First-principles data

According to HSE06, HgGa$_2$SiP$_4$ [I-4, tetragonal] has a magnetic moment of 0.0 μ_B/atom.
At the r2SCANh level, BaTaNbO$_6$ [P-1, triclinic] shows a magnetic moment of 0.0 μ_B/atom.
According to r2SCAN+rVV10, Hg$_2$PoSe [P2/m, monoclinic] has a magnetic moment of 0.0 μ_B/atom.
At the r2SCAN+U level, SrThV$_2$O$_6$ [P2$_1$/m, monoclinic] shows a magnetic moment of 0.0 μ_B/atom.
According to r2SCAN, Mg$_2$SnN [P6$_3$/mmc, hexagonal] has a magnetic moment of 0.0 μ_B/atom.
According to r2SCAN, AlReO4 [C2/m] has a magnetic moment of 0.0 μ_B/atom.
According to r2SCAN+rVV10, CoTa$_9$O$_{24}$ [P1, triclinic] has a magnetic moment of 0.0 μ_B/atom.
At the r2SCAN level, PrNi$_{12}$B$_6$ [Cmc2$_1$, orthorhombic] (remark: 4f moments left out) shows a magnetic moment of 0.0 μ_B/atom.
At the r2SCAN+rVV10 level, Al$_2$BiP [I-42d, tetragonal] shows a magnetic moment of 0.0 μ_B/atom.
At the r2SCAN+U+rVV10 level, Cu2GeO3 [Pmmn] shows a magnetic moment of 0.0 μ_B/atom.
At the vdW-DF-cx level, GeSeS [P4$_2$mc, tetragonal] shows a magnetic moment of 0.0 μ_B/atom.
At the r2SCAN+rVV10 level, ScZrN$_2$ [P6$_3$/mmc, hexagonal] shows a magnetic moment of 0.0 μ_B/atom.
At the PBEsol level, Ca$_8$Pd$_7$Ag [Pm-3m, cubic] shows a magnetic moment of 0.0 μ_B/atom.
According to r2SCAN, LiCrTe2 [P-6m2] has a magnetic moment of 0.0 μ_B/atom.
According to PBEsol, KYO$_2$ [R-3m, rhombohedral] has a magnetic moment of 0.0 μ_B/atom.
According to r2SCAN+D4, Bi$_3$Po$_2$Te$_2$ [R-3m, rhombohedral] has a magnetic moment of 0.0 μ_B/atom.
At the r2SCAN level, RbTe$_2$O$_6$ [P6$_3$mc, hexagonal] shows a magnetic moment of 0.0 μ_B/atom.
At the r2SCAN+rVV10 level, TlInTe2 [R3m] shows a magnetic moment of 0.0 μ_B/atom.
At the r2SCAN level, CeV$_4$O$_{12}$ [I4$_1$/acd, tetragonal] shows a magnetic moment of 0.0 μ_B/atom.
According to PBEsol, Ta$_2$Nb$_4$InSn [Pmmm, orthorhombic] has a magnetic moment of 0.0 μ_B/atom.
At the r2SCAN level, ZnSc$_8$Hf$_3$Zr$_4$N$_{16}$ [R3m, rhombohedral] shows a magnetic moment of 0.0 μ_B/atom.
According to r2SCAN, Y2GaAl5 [Cmcm] has a magnetic moment of 0.0 μ_B/atom.
According to r2SCAN, CdZn$_3$Mn$_4$S$_8$ [P-4, tetragonal] has a magnetic moment of 0.0 μ_B/atom.
At the r2SCAN level, Cu$_4$Ga$_3$AlSe$_8$ [P-4, tetragonal] shows a magnetic moment of 0.0 μ_B/atom.
According to HSE06, K$_2$Pd$_3$Te$_4$ [P6$_2$22, hexagonal] has a magnetic moment of 0.0 μ_B/atom.
At the r2SCAN level, pyrite-type GeN$_2$ shows a magnetic moment of 0.0 μ_B/atom.
According to r2SCAN, TaO$_2$Br [P4/mmm, tetragonal] has a magnetic moment of 0.0 μ_B/atom.
At the HSE06 level, Hg$_2$NbSbO$_6$ [C2, monoclinic] shows a magnetic moment of 0.0 μ_B/atom.
At the r2SCAN+rVV10 level, CuHgCdZnAlTe5 [P1] shows a magnetic moment of 0.0 μ_B/atom.
At the r2SCANh level, Ba8ZrTi7O24 [I4mm] shows a magnetic moment of 0.0 μ_B/atom.
According to r2SCAN+rVV10, Hg$_3$Cd$_3$Zn$_2$S$_8$ [R3m, rhombohedral] has a magnetic moment of 0.0 μ_B/atom.
At the rev-vdW-DF2 level, Na$_2$N [Immm, orthorhombic] shows a magnetic moment of 0.0 μ_B/atom.